Computed values

SrB12Cl12 [P31c] | DFT (r2SCAN) | electric field gradient Vzz at Sr: -1.39 ×10²¹ V/m² | EFG asymmetry parameter η at the Sr site: 0.00 | abs(CQ) for Sr: 10.2 MHz | max. NQR freq. (Sr): 1.71 MHz
MnRa2B6O12 [R-3] | r2SCAN+U | electric field gradient Vzz at B: 2.54 ×10²¹ V/m² | EFG asymmetry parameter η at the B site: 0.67 | abs(CQ) for B: 2.50 MHz | max. NQR freq. (B): 1.34 MHz
Zn12Mg [I4/mmm] | DFT (r2SCAN) | electric field gradient Vzz at Mg: 0.01 ×10²¹ V/m²
SnRh4Sc5 [P4/mmm] | DFT (r2SCAN) | electric field gradient Vzz at Sn: -17.3 ×10²¹ V/m² | EFG asymmetry parameter η at the Sn site: 0.00
Zn6Au2Y [P4/mmm] | DFT (r2SCAN) | electric field gradient Vzz at Y: 7.16 ×10²¹ V/m² | EFG asymmetry parameter η at the Y site: 0.00
Ag3RuF7 [Cm] | DFT (r2SCAN) | electric field gradient Vzz at Ru: 19.0 ×10²¹ V/m² | EFG asymmetry parameter η at the Ru site: 0.24 | abs(CQ) for Ru: 211 MHz | max. NQR freq. (Ru): 62.6 MHz
Ga2Pd3Y3 [Cmcm] | DFT (r2SCAN) | electric field gradient Vzz at Ga: 5.84 ×10²¹ V/m² | EFG asymmetry parameter η at the Ga site: 0.05 | abs(CQ) for Ga: 24.1 MHz | max. NQR freq. (Ga): 12.1 MHz
Gd2Be2GeSi [P-6m2] | DFT (r2SCAN) | electric field gradient Vzz at Gd: 0.75 ×10²¹ V/m² | EFG asymmetry parameter η at the Gd site: 0.00 | abs(CQ) for Gd: 23.0 MHz | max. NQR freq. (Gd): 11.5 MHz | electric field gradient Vzz at Ge: 2.11 ×10²¹ V/m² | EFG asymmetry parameter η at the Ge site: 0.00
spinel mercury thiochromite | DFT (r2SCAN) | electric field gradient Vzz at Hg: 0.00 ×10²¹ V/m² | electric field gradient Vzz at Cr: -1.31 ×10²¹ V/m² | EFG asymmetry parameter η at the Cr site: 0.00 | abs(CQ) for Cr: 4.73 MHz | max. NQR freq. (Cr): 2.37 MHz | electric field gradient Vzz at S: 4.67 ×10²¹ V/m²
Ac2N2Te [C2/c] | DFT (r2SCAN) | electric field gradient Vzz at Ac: -15.7 ×10²¹ V/m² | EFG asymmetry parameter η at the Ac site: 0.97 | electric field gradient Vzz at N: 5.85 ×10²¹ V/m² | EFG asymmetry parameter η at the N site: 0.17 | abs(CQ) for N: 2.89 MHz | max. NQR freq. (N): 2.29 MHz
Ga3Sr2Ge [Fmmm] | DFT (r2SCAN) | electric field gradient Vzz at Ge: -2.73 ×10²¹ V/m² | EFG asymmetry parameter η at the Ge site: 0.22 | abs(CQ) for Ge: 12.9 MHz | max. NQR freq. (Ge): 2.15 MHz
HfRhCa2O6 [P21/c] | DFT (r2SCAN) | electric field gradient Vzz at Hf: 6.75 ×10²¹ V/m² | EFG asymmetry parameter η at the Hf site: 0.94 | abs(CQ) for Hf: 550 MHz | max. NQR freq. (Hf): 107 MHz